First-principles data

Crystal, Space group, System, Theory, Remark, Result
HfO2, Pca21, "interstitial O, net spin 0 μB at charge +2 and 1 μB at charge +1, in a metastable form at charge +1", DD-r2SCAN, "a lower electronic state was found; one charge is never the lowest (negative U); the carrier changes its orbital on the way; such barriers missed their lab check, and real ones can be far lower", Marcus capture barrier (electron capture at charge +2) 0.19 eV; classical capture barrier from the configuration-coordinate curves (hole capture at charge +1) 0.01 eV; Marcus capture barrier (hole capture at charge +1) 0.04 eV
gaseous W(CO)(NH3), -, name: ammine(carbonyl)tungsten, G0W0@ωB97X-D3(BJ)//ωB97X-D3(BJ), not checked against measurements, "binding energy of occupied level 1 (counted from the highest, with levels of like energy grouped) 5.3 eV; binding energy of occupied level 2 (counted from the highest, with levels of like energy grouped) 6.7 eV; binding energy of occupied level 3 (counted from the highest, with levels of like energy grouped) 7.2 eV; binding energy of occupied level 4 (counted from the highest, with levels of like energy grouped) 7.5 eV; binding energy of occupied level 5 (counted from the highest, with levels of like energy grouped) 13.4 eV; binding energy of occupied level 6 (counted from the highest, with levels of like energy grouped) 13.6 eV"
gaseous GaMe2(NEtMe), -, name: (ethylmethylamido)dimethylgallium, G0W0@ωB97X-D3(BJ)//ωB97X-D3(BJ), -, "binding energy of occupied level 1 (counted from the highest, with levels of like energy grouped) 8.1 eV"
hexagonal La2O3, -, "N substitutional on O next to a vacancy on the La sublattice, charge +2, at a 4-fold site of O, C1 symmetry, local vibrational mode: the 3rd highest of 3", RPBE at r2SCAN's lattice, "its lab check passed, but had no case like this", harmonic wavenumber 795 cm-1
Cu3Sn(011) slab, Pmmn, "D0a structure, axes b < c < a, 16.0 Å slab, relaxed in the 1×1 cell, cut between atomic planes 0.61 Å apart, with Cu outermost on both sides, for the outermost Cu atom", r2SCAN, -, outward displacement from the bulk site -0.30 Å; lateral displacement from the bulk site 0.09 Å; Bader charge -0.08 e; shortest Cu-Cu distance 2.437 Å
a-In–Ga–Zn–O with cation ratio In:Ga:Zn = 1:3:2, -, "O atom (bonded to 1 In and 2 Ga; 3.38 Å from the defect) at an O vacancy (charge +2; the missing O was bonded to 2 Ga; nearest metals Ga at 1.6 Å, Ga at 2.7 Å, Zn at 2.8 Å, Ga at 3.1 Å and In at 3.5 Å)", LAK on r2SCAN geometries, such values missed their lab check; a learned potential made the glass; includes a lasting rearrangement of the glass, quadrupole coupling C_Q of ¹⁷O 5.13 MHz
gaseous Ta(OH)4Br, -, -, ωB97X-D3(BJ), -, dipole moment 1.32 D
alpha-Al2O3, R-3c, B substitutional on O, r2SCAN, -, Bader charge of the B atom (defect charge +4) 1.68 e; Bader charge of the B atom (defect charge +3) 0.95 e
O vacancy defect near the interface of an amorphous SiO2 film with a β-Ga2O3(-201) substrate, -, "2.9 Å into the β-Ga2O3 from interface 1, total charge 0, reaction: the O vacancy + H2 → 2 H on its cations", r2SCAN, one path at one site in one model; not checked against measurements, energy of the initial state relative to the neutral site alone and H2 in the gas 0.39 eV; energy of the transition state relative to the neutral site alone and H2 in the gas 0.77 eV; energy of the final state relative to the neutral site alone and H2 in the gas -0.64 eV
(101) surface of α-cristobalite SiO2 with 4.9 Q³ silanols/nm², -, "band of the Si-O stretch of OH bonded to Si (mixed with the motion of the slab's own bonds; the higher in wavenumber of 2 such; 2 modes per cell) at the reacting site after the step O-SiMe3* + SiCl4 → O-SiCl3* + SiMe3Cl (earlier: SiMe3(NMe2) binds at O-H and loses NMe2 as HNMe2), cell covering 1.6 square nanometres", r2SCAN+rVV10, such values missed their lab check in r2SCAN+rVV10; the product may have lower forms, harmonic wavenumber (intensity-weighted mean) 986 cm-1; harmonic wavenumber with D in place of H 960 cm-1
a-In–Ga–Zn–O with cation ratio In:Ga:Zn = 3:2:1, -, "O atom (bonded to 2 In and 2 Ga at 1.86 to 2.37 Å), quenched structure 7, no defects", HSE06 on r2SCAN geometries, "such values missed their lab check; a learned potential made the glass; the sign means little, as η is near 1", quadrupole coupling C_Q of ¹⁷O 2.94 MHz
N diffusion along the coincidence interface of Ru(0001) with Al-terminated α-Al2O3(0001), -, "matched at 3:1 surface cells, rotated by 30°, Al2O3 strained by -1.6% and -1.6%", r2SCAN, this method missed its lab check; an idealized interface; some host atoms leave their sites in the lowest form; the cell's two interfaces act on each other across the thin layer, energy of the interstitial N above the most stable state of N there 0.00 eV
AlAs, F-43m, "[100] tensile test at a constant confining pressure of 8 GPa, other stresses relaxed, stress and strain measured from the hydrostatically compressed state", RPBE, past the first instability in r2SCAN, true tensile stress (at 22.5% tensile strain) 22.4 GPa; true tensile stress (at 25% tensile strain) 24.4 GPa; true tensile stress (at 27.5% tensile strain) 25.5 GPa; true tensile stress (at 28.9% tensile strain) 25.7 GPa; true tensile stress (at 30% tensile strain) 25.6 GPa; true tensile stress (at 31.2% tensile strain) 24.9 GPa
gaseous Ti(NEtMe)2, -, name: bis(ethylmethylamido)titanium, G0W0@ωB97X-D3(BJ)//ωB97X-D3(BJ), not checked against measurements, "binding energy of occupied level 1 (counted from the highest, with levels of like energy grouped) 5.9 eV; binding energy of occupied level 2 (counted from the highest, with levels of like energy grouped) 6.6 eV; binding energy of occupied level 3 (counted from the highest, with levels of like energy grouped) 7.8 eV; binding energy of occupied level 4 (counted from the highest, with levels of like energy grouped) 8.1 eV; binding energy of occupied level 5 (counted from the highest, with levels of like energy grouped) 10.5 eV; binding energy of occupied level 6 (counted from the highest, with levels of like energy grouped) 12.3 eV"
gaseous MnCp(CO)(SMe2)⁺, -, "sextet, cation of: carbonyl(cyclopentadienyl)(dimethyl sulfide)manganese", B2GP-PLYP-D3(BJ)//ωB97X-D3(BJ), a ground state's spin is unsure, electronic energy of the quartet relative to the sextet 0.23 eV
"1,5-cyclooctadiene (cod) on Ir(100)", -, "cod: 1,5-cyclooctadiene", rev-vdW-DF2, -, zero-point energy change on adsorption -0.05 eV; net Bader charge on the adsorbate -0.12 e; work function change on adsorption (one adsorbate per 1.19 nm²) -1.06 eV; highest harmonic wavenumber of the adsorbate 2964 cm-1
beta-Si3N4, -, "Ge substitutional on Si next to an interstitial H atom, spin magnetic moments of 1 and 0 μB in charge states -2 and -3, respectively, metastable in charge state -3", HSE06, it has rearranged away from the named sites; one charge is never the lowest (negative U); the pair isn't bound at some charges; such values missed their lab check, emission width at 0 K (hole capture at charge -3) 0.60 eV
W(110) surface step W(C6H6)* + O* → W* + cyclo[CH(O)CHCHCHCHCH]*, -, -, harmonic transition-state theory on r2SCAN+rVV10//rev-vdW-DF2, "the same calculation in rev-vdW-DF2 missed its lab check on barriers; an adsorbate's ring lies on the surface, and has nearly left its metal; the barrier may be far too high, as the path may not begin at the reactant's lowest pose; only an estimate, as no saddle converged", "log10 of the forward rate constant in s⁻¹ (200 °C, per site at unit coverages) -15.8; log10 of the forward rate constant in s⁻¹ (300 °C, per site at unit coverages) -10.8; log10 of the forward rate constant in s⁻¹ (400 °C, per site at unit coverages) -7.2"
Ru(0001) (clean surface), -, "F atom (bonded to Ti, and to Ru of the surface; F-Ti 1.93 Å, F-surface Ru 2.19 Å; one of 2 alike) of intact adsorbed TiF4, surface coverage 0.99 nm⁻²", RPBE ΔSCF on r2SCAN+rVV10 geometries, not checked against measurements, "core-level F 1s binding-energy shift (relative to F bonded to Ti in gaseous TiF4, after adding the adsorbate-free surface's work function) -4.08 eV"
CHCCHCH2CHC adsorbed on the Pt (111) facet, -, -, rev-vdW-DF2, this method missed its lab check, formation energy (against CH4(g) and H2(g)) 5.73 eV
Si(100)-(2×1):H (one H per dimer atom), -, "reaction Si-H* + Al2Me6 → Si-Al2Me5* + CH4 (ligand exchange on a hydrogen-ended surface), calculated in a cell of 1.18 square nanometers", r2SCAN+rVV10, not checked against measurements, "activation barrier (from the adsorbed state) 1.61 eV; transition-state energy (relative to the separated reactants) 1.12 eV; reverse barrier (from the adsorbed products) 2.11 eV; overall barrier (largest rise from any state to a later one, desorption included) 1.61 eV"
SiH3Cl* → SiH3* + Cl* step on Si-terminated NbSi2(10-12) at a CH3O precoverage of 7.8 nm⁻², -, 1.53 nm² of surface per periodic cell, harmonic transition-state theory on rev-vdW-DF2, "this method missed its lab check on clean surfaces' barriers; the surface itself rearranges; the layer rearranges into a higher form than its reference, and a lower one may exist; the saddle has no imaginary mode on a rigid slab; the barrier may be too low, as DFT didn't follow the whole path", "log10 of the backward rate constant in s⁻¹ (300 °C, per site at unit coverages) 0.1"
ferroelectric LiNbO3, R3c, Co on Nb's site, DD-RSH-CAM, this charge state isn't settled, "distance from the Co atom to its nearest neighbour, O (charge +6) 1.74 Å; displacement of the Co atom from the lattice site (charge +6) 1.27 Å; distance from the Co atom to its nearest neighbour, O (charge +4) 1.81 Å; displacement of the Co atom from the lattice site (charge +4) 0.81 Å; distance from the Co atom to its nearest neighbour, O (charge 0) 1.83 Å; displacement of the Co atom from the lattice site (charge 0) 0.26 Å"
"freestanding ZrO2 membrane with (101) faces and 6 cation layers, derived from the tetragonal P42/nmc polymorph", -, "indexed on a 3.6 × 3.6 × 5.2 Å cell, with 2 H2O taken up on each face, doped with 1 Ti for Zr per 45 Å² cell, dopants in the second cation layer", one-shot HSE06 on r2SCAN+rVV10 orbitals and geometries, the same calculation in r2SCAN+rVV10 missed its lab check, segregation energy from the film's middle (negative if favorable) -0.158 eV per Ti